First-principles data

monoclinic (P21/c) HfO2 with S on 1.56% of the anion sites, stress-free, Hf32O63S cell / r²SCAN / tr(ε^S)/3 (static, relative): 18.4 / lowest eigenvalue of the clamped static dielectric tensor: 15.1 / median principal value of the static relative permittivity tensor, constant strain: 19.0 / largest principal static relative permittivity ε^S: 20.9
ZrO₂ with the monoclinic P21/c structure and dual cation substitution by Si (3.12%) and Ti (3.12%), unstressed, disorder represented by a single Zr₃₀SiTiO₆₄ quasirandom cell / r²SCAN / tr(ε^S)/3 (static, relative): 20.5 / lowest eigenvalue of the clamped static dielectric tensor: 16.8 / median principal value of the static relative permittivity tensor, constant strain: 21.1 / largest principal static relative permittivity ε^S: 23.5
tetragonal Hf₀.₅Zr₀.₅O₂ (P42/nmc) whose cation sites are 6.25% Gd and 3.12% Ti and whose O sites are 1.56% vacant for charge compensation, unstressed, disorder represented by a single Zr₁₅Hf₁₄Gd₂TiO₆₃ quasirandom cell / HSE06 (remark: the same calculation in r2SCAN+rVV10 missed its lab check) / tr(ε^S)/3 (static, relative): 43.1 / lowest eigenvalue of the clamped static dielectric tensor: 22.1 / median principal value of the static relative permittivity tensor, constant strain: 48.6 / largest principal static relative permittivity ε^S: 58.7
HfO₂ with the monoclinic P21/c structure and dual cation substitution by Mg (3.12%) and Mo (3.12%), unstressed, disorder represented by a single Hf₃₀MgMoO₆₄ quasirandom cell / PBEsol / tr(ε^S)/3 (static, relative): 19.1 / lowest eigenvalue of the clamped static dielectric tensor: 15.5 / median principal value of the static relative permittivity tensor, constant strain: 19.8 / largest principal static relative permittivity ε^S: 21.9
monoclinic (P21/c) ZrO2 with Ca on 6.25% of the cation sites and Mo on 6.25% of the cation sites, stress-free, one quasi-random Zr28Ca2Mo2O64 cell / r²SCAN+rVV10 / tr(ε^S)/3 (static, relative): 21.6 / lowest eigenvalue of the clamped static dielectric tensor: 17.3 / median principal value of the static relative permittivity tensor, constant strain: 23.3 / largest principal static relative permittivity ε^S: 24.3
V,N-codoped monoclinic HfO₂ (P21/c) with V on 12.5% of cation sites and N on 6.25% of anion sites, unstressed, disorder represented by a single Hf₂₈V₄O₆₀N₄ quasirandom cell / LDA / tr(ε^S)/3 (static, relative): 19.8 / lowest eigenvalue of the clamped static dielectric tensor: 15.5 / median principal value of the static relative permittivity tensor, constant strain: 21.3 / largest principal static relative permittivity ε^S: 22.5
a (100) superlattice of anatase TiO2 and HfO2, 2 and 1 cation planes in turn, stress-free, space group C2/m, the ideal anatase cell's axes, single domain at 0 K and fixed strain / LDA (remark: the same calculation in r2SCAN+rVV10 missed its lab check; functionals give different space groups) / mean static relative permittivity: 42.9 / static dielectric constant along the stacking direction: 41.2 / a-axis static dielectric constant: 41.2 / εb(0): 63.7 / static dielectric constant along c: 23.7
anatase-phase TiO₂/SiO₂ superlattice with (001) interfaces, 5 then 1 cation planes, unstressed, s.g. I4̄m2, ideal-anatase setting with a ≤ b, monodomain, 0 K, at constant strain / PBEsol (remark: the same calculation in r2SCAN+rVV10 missed its lab check; functionals give different space groups) / mean static relative permittivity: 32.0 / static dielectric constant along the stacking direction: 19.4 / a-axis static dielectric constant: 38.4 / εb(0): 38.4 / static dielectric constant along c: 19.4
Y,Gd-codoped m-ZrO₂ (P21/c), 3.12% Y and 3.12% Gd per cation site, compensating V_O on 1.56% of O sites, unstressed, disorder represented by a single Zr₃₀YGdO₆₃ quasirandom cell / r²SCAN / tr(ε^S)/3 (static, relative): 19.8 / lowest eigenvalue of the clamped static dielectric tensor: 16.8 / median principal value of the static relative permittivity tensor, constant strain: 20.4 / largest principal static relative permittivity ε^S: 22.1
polar orthorhombic (Pca21) Hf0.5Zr0.5O2 with Se on 1.56% of the anion sites, stress-free, one quasi-random Hf16Zr16O63Se cell / PBEsol / tr(ε^S)/3 (static, relative): 24.9 / static k value along the long a-axis at fixed strain: 22.4 / ε22^S (static): 27.2 / static relative permittivity εr along the polar c-axis at constant strain: 25.1
tetragonal HfO₂:La,P (P42/nmc, 6.25% La and 6.25% P relative to all cations), unstressed, disorder represented by a single Hf₂₈La₂P₂O₆₄ quasirandom cell / LDA (remark: the same calculation in r2SCAN+rVV10 missed its lab check; the tetragonal cell is distorted, and is tetragonal only on average; the cell is held, and may deform if free; functionals disagree widely) / tr(ε^S)/3 (static, relative): 43.6 / lowest eigenvalue of the clamped static dielectric tensor: 24.8 / median principal value of the static relative permittivity tensor, constant strain: 44.7 / largest principal static relative permittivity ε^S: 61.2
Hf₀.₅Zr₀.₅O₂ in the tetragonal P42/nmc phase with 3.12% anion-site N substitution and compensating vacancies on 1.56% of the O sites, Hf₁₆Zr₁₆O₆₁N₂ SQS supercell, one configuration, matched to the polar phase's (001) plane at -2% biaxial strain, own lowest-energy orientation / PBEsol (remark: the same calculation in r2SCAN+rVV10 missed its lab check; the tetragonal cell is distorted, and is tetragonal only on average) / tr(ε^S)/3 (static, relative): 35.3 / strain-clamped static relative permittivity normal to the film, fourfold axis perpendicular to the film normal: 48.5 / lowest eigenvalue of the clamped static dielectric tensor: 21.2 / median principal value of the static relative permittivity tensor, constant strain: 36.1 / largest principal static relative permittivity ε^S: 48.6
monoclinic (P21/c) HfO2 with La on 6.25% of the cation sites and compensating vacancies on 1.56% of the O sites, with the dopants filling adjacent cation planes in turn, normal to the polar phase's c axis, stress-free, Hf30La2O63 cell / PBEsol / tr(ε^S)/3 (static, relative): 18.8 / lowest eigenvalue of the clamped static dielectric tensor: 15.7 / median principal value of the static relative permittivity tensor, constant strain: 19.4 / largest principal static relative permittivity ε^S: 21.2
tetragonal (P42/nmc) Hf0.5Zr0.5O2 with Tb on 18.8% of the cation sites and compensating vacancies on 4.69% of the O sites, stress-free, one quasi-random Hf13Zr13Tb6O61 cell / r²SCAN (remark: the same calculation in r2SCAN+rVV10 missed its lab check; the tetragonal cell is distorted, and is tetragonal only on average; nearer to cubic than to tetragonal) / tr(ε^S)/3 (static, relative): 31.1 / lowest eigenvalue of the clamped static dielectric tensor: 27.5 / median principal value of the static relative permittivity tensor, constant strain: 29.1 / largest principal static relative permittivity ε^S: 36.8
tetragonal HfO₂:Y,V (P42/nmc, 6.25% Y and 6.25% V relative to all cations), unstressed, disorder represented by a single Hf₂₈Y₂V₂O₆₄ quasirandom cell / LDA (remark: the same calculation in r2SCAN+rVV10 missed its lab check; the tetragonal cell is distorted, and is tetragonal only on average; linear only in small fields) / tr(ε^S)/3 (static, relative): 37.1 / lowest eigenvalue of the clamped static dielectric tensor: 22.7 / median principal value of the static relative permittivity tensor, constant strain: 40.1 / largest principal static relative permittivity ε^S: 48.6
perovskite BaZrO3 with 1 Y for Zr and 1 F for O in 8 formula units, lowest arrangement found, stress-free, space group Cm, pseudocubic axes a ≤ b ≤ c, single domain at 0 K and fixed strain / PBEsol (remark: the same calculation in r2SCAN+rVV10 missed its lab check; the cell is polar, so this may be a frozen ferroelectric's response) / mean static relative permittivity: 49.4 / a-axis static dielectric constant: 54.3 / εb(0): 46.9 / static dielectric constant along c: 46.9